First-principles data

formula  space group  case  theory  remark  E_f [eV]
hexagonal AsNa3  P6_3/mmc  neutral H at an interstitial site (H_i), 24-atom supercell, Na-rich conditions  GGA-PBEsol  -  0.93
orthorhombic Si6Ta2Zr  C222  neutral Si vacancy defect (Vac_Si) (10-fold site), 36-atom supercell, referenced to the pure elements  SCAN  doubtful: it includes the strain energy of another functional's geometry  2.65
orthorhombic IrO4W  Cmmm  neutral O vacancy defect (Vac_O) (next to 2 Ir and 1 W), 24-atom supercell, referenced to the pure elements  GGA-PBEsol  -  4.00
Ti4NbN5  C2/m  neutral N vacancy (next to 2 Nb and 4 Ti), 30-atom cell, from the pure elements  rev-vdW-DF2  doubtful: it includes the strain energy of another functional's geometry  2.69
SnGe3Te4  Cm  neutral Te vacancy (site 3 of 4), 32-atom cell, from the pure elements  PET-OMAD-S (machine-learned potential)  -  1.56
monoclinic Hf2O8TiZr  Pm  neutral Hf vacancy defect (Vac_Hf) (site 1 of 2), 24-atom supercell, referenced to the pure elements  r2SCAN+D3(BJ)-ATM  doubtful: it includes the strain energy of another functional's geometry  17.41
orthorhombic GeSi5Sn2  Cmm2  neutral Sn vacancy defect (Vac_Sn), 32-atom supercell, referenced to the pure elements  r²SCAN  -  2.55
hexagonal Ag3In3Mg2  P-6m2  neutral Mg vacancy defect (Vac_Mg) (site 1 of 2), 24-atom supercell, referenced to the pure elements  MACE-MPA-0 (machine-learned potential)  -  0.34
monoclinic O8Ti3Zr  Cm  neutral O vacancy defect (Vac_O) (site 2 of 8), 36-atom supercell, referenced to the pure elements  GGA-PBEsol  -  5.66
4H-SiC  P63mc  neutral C vacancy (site 1 of 2), 32-atom cell, C-rich  r2SCAN+rVV10  doubtful: it includes the strain energy of another functional's geometry  4.86
monoclinic IrNi3Si4Ti4  Pm  neutral Ni vacancy defect (Vac_Ni) (site 1 of 3), 24-atom supercell, referenced to the pure elements  r²SCAN  -  2.57
cubic Cl2Pb  Fm-3m  neutral Pb vacancy defect (Vac_Pb), 24-atom supercell, Cl-rich conditions  GGA-PBEsol  -  1.81
monoclinic Pd2PtSi4Ti  Pm  neutral Si-on-Pd antisite defect (Si_Pd) (11-fold site), 32-atom supercell, referenced to the pure elements  PET-MAD-S 1.6 (machine-learned potential)  -  1.25
monoclinic Hg2S5Zn3  Cm  neutral S vacancy defect (Vac_S) (site 4 of 5), 30-atom supercell, referenced to the pure elements  GGA-PBE  doubtful: it includes the strain energy of another functional's geometry  1.65
trigonal CGe2Si3  P3m1  neutral F at an interstitial site (F_i), 24-atom supercell, referenced to the pure elements  GGA-PBEsol  -  -2.96
orthorhombic Br4CsKPd  Pmmm  neutral Br vacancy defect (Vac_Br), 28-atom supercell, referenced to the pure elements  PET-OMat-S+D3(BJ) (machine-learned potential)  -  2.40
trigonal AlCu2InO4  P-3m1  neutral Cu vacancy defect (Vac_Cu), 32-atom supercell, referenced to the pure elements  PET-OMat-S (machine-learned potential)  -  0.84
ScAl2N3  Immm  neutral Al vacancy, 30-atom cell, from the pure elements  LAK  doubtful: it includes the strain energy of another functional's geometry  7.59
monoclinic Ga2S2Se  Cc  neutral interstitial Ga (Ga_i), 30-atom supercell, referenced to the pure elements  GGA-PBEsol  -  1.73
cubic Si5Sn3  P-43m  neutral Li at an interstitial site (Li_i), 32-atom supercell, Sn-rich conditions  GGA-PBE  -  0.12
tetragonal HfO8Zr3  P-4m2  neutral Zr vacancy defect (Vac_Zr) (site 1 of 2), 48-atom supercell, referenced to the pure elements  PET-OMat-S (machine-learned potential)  -  16.05
NaLiNb2O6  R3  neutral Li-on-Nb antisite (site 2 of 2), 40-atom cell, from the pure elements  GGA-PBE  -  11.78
trigonal CGe3Si3Sn  P3m1  neutral Ge-on-Sn antisite defect (Ge_Sn), 32-atom supercell, referenced to the pure elements  PET-OMAD-S (machine-learned potential)  -  0.46
beta-GaN  -  neutral interstitial N (N_i), 32-atom supercell, Ga-rich conditions  PET-OMat-S (machine-learned potential)  -  5.32